Simulation summary

Calculations on an O atom (bonded to 2 Ga and 2 Zn at 1.87 to 2.14 Å) in gallium zinc oxide (amorphous, 2 Ga per 1 Zn) (pristine, quenched model 7) with r²SCAN with semicore states (remark: such values missed their lab check; a learned potential made the glass) yield a quadrupole coupling C_Q of ¹⁷O of 2.61 MHz. With r²SCAN, we obtain for an O atom (bonded to 1 In and 2 Ga; 2.63 Å from the defect) at an O vacancy (charge 0; the missing O was bonded to 1 In and 3 Ga; nearest metals Ga at 1.5 Å, Ga at 2.0 Å, Ga at 2.4 Å, In at 2.5 Å and Ga at 3.2 Å) in amorphous In-Ga-Zn oxide (In:Ga:Zn = 1:4:1) (remark: such values missed their lab check; a learned potential made the glass) a quadrupole coupling C_Q of ¹⁷O of 5.38 MHz and a field-gradient asymmetry η of 0.48. With LAK on r²SCAN geometries, we obtain for an O atom (bonded to 2 In, 1 Ga and 1 Zn at 2.01 to 2.19 Å) in In-Ga-Zn oxide (amorphous, 3:2:1 metal atomic ratio) (pristine, quenched model 5) (remark: such values missed their lab check; a learned potential made the glass) a quadrupole coupling C_Q of ¹⁷O of -2.91 MHz. With LAK on r²SCAN geometries, we obtain for an O atom (bonded to 2 Ga at 1.75 to 1.78 Å) in amorphous Ga-Zn oxide (Ga:Zn = 5:1) (defect-free, quenched sample 5) (remark: such values missed their lab check; a learned potential made the glass) a quadrupole coupling C_Q of ¹⁷O of 4.71 MHz. With LAK on r²SCAN geometries, we obtain for an O atom (bonded to 3 In and 1 Zn; 3.24 Å from the defect) at an O vacancy holding two H (charge +2; as one H on metal and a hydroxyl; the missing O was bonded to 4 In; nearest metals In at 2.1 Å, In at 2.3 Å, In at 2.3 Å, In at 2.7 Å and Zn at 3.7 Å) in indium zinc oxide (amorphous, 2 In per 1 Zn) (remark: such values missed their lab check; a learned potential made the glass) a quadrupole coupling C_Q of ¹⁷O of -1.85 MHz. Calculations on an O atom (bonded to 2 In and 1 Zn; 3.79 Å from the defect) at an O vacancy with one H 3.4 Å away (charge -1; as H on metal; the missing O was bonded to 2 Ga and 2 Zn; the metals nearest to the vacant site are Zn at 1.3 Å, Zn at 1.6 Å, Ga at 2.3 Å, In at 2.8 Å and Ga at 3.2 Å) in amorphous InGaZnO4 (cooled at 3 K/ps) with r²SCAN (remark: such values missed their lab check; a learned potential made the glass; it may ionize in a larger cell; metals trap two of the electrons, and in HSE06 such forms are almost never as stable as charge +1) yield a quadrupole coupling C_Q of ¹⁷O of 4.74 MHz and a field-gradient asymmetry η of 0.84. With LAK on r²SCAN geometries, we obtain for an O atom (bonded to 1 In and 2 Ga at 1.84 to 2.07 Å) in In-Ga-Zn oxide (amorphous, 2:3:1 metal atomic ratio) (pristine, quenched model 6) (remark: such values missed their lab check; a learned potential made the glass) a quadrupole coupling C_Q of ¹⁷O of 5.06 MHz. With r²SCAN with semicore states, we obtain for an O atom (bonded to 1 In and 2 Ga at 1.90 to 2.30 Å) in indium gallium oxide (amorphous, 1 In per 1 Ga) (pristine, quenched model 8) (remark: such values missed their lab check; a learned potential made the glass) a quadrupole coupling C_Q of ¹⁷O of 5.19 MHz. Calculations on an O atom (bonded to 1 Ga and 3 Zn; to 1 Ga and 2 Zn without the defect; 2.97 Å from the defect) at interstitial H (charge -1; as a hydroxyl; nearest metals Zn at 2.4 Å, Zn at 2.4 Å, Zn at 2.6 Å, Zn at 2.7 Å and Zn at 3.2 Å) in amorphous Ga-Zn oxide (Ga:Zn = 1:1) with r²SCAN (remark: such values missed their lab check; a learned potential made the glass; metals trap two of the electrons; includes a lasting rearrangement of the glass) yield a quadrupole coupling C_Q of ¹⁷O of -2.00 MHz and a field-gradient asymmetry η of 0.49. Calculations on an O atom (bonded to 1 In, 1 Ga and 1 Zn; 2.83 Å from the defect) at an O vacancy holding two H (charge +2; as one H on metal and a hydroxyl; the missing O was bonded to 3 In and 1 Zn; nearest metals In at 2.1 Å, In at 2.3 Å, Zn at 2.3 Å, In at 2.6 Å and Ga at 3.3 Å) in In-Ga-Zn oxide (amorphous, 4:1:1 metal atomic ratio) with r²SCAN (remark: such values missed their lab check; a learned potential made the glass) yield a quadrupole coupling C_Q of ¹⁷O of 4.80 MHz and a field-gradient asymmetry η of 0.47. Calculations on an O atom (bonded to 3 Ga; 3.54 Å from the defect) at an O vacancy (charge +2; the missing O was bonded to 4 Ga; nearest metals Ga at 2.2 Å, Ga at 2.3 Å, Ga at 3.1 Å, Ga at 3.1 Å and Ga at 3.1 Å) in indium gallium oxide (amorphous, 1 In per 5 Ga) with r²SCAN (remark: such values missed their lab check; a learned potential made the glass; includes a lasting rearrangement of the glass) yield a quadrupole coupling C_Q of ¹⁷O of 3.22 MHz and a field-gradient asymmetry η of 0.76. Calculations on an O atom (bonded to 3 Ga; 2.79 Å from the defect) at an O vacancy holding one H (charge -1; as H on metal; the missing O was bonded to 1 In and 3 Ga; nearest metals Ga at 1.4 Å, Ga at 2.0 Å, Ga at 2.3 Å, In at 3.1 Å and Ga at 3.3 Å) in amorphous In-Ga oxide (In:Ga = 1:2) with HSE06 on r²SCAN geometries (remark: such values missed their lab check; a learned potential made the glass; metals trap two of the electrons, and in HSE06 such forms are almost never as stable as charge +1) yield a quadrupole coupling C_Q of ¹⁷O of -5.12 MHz.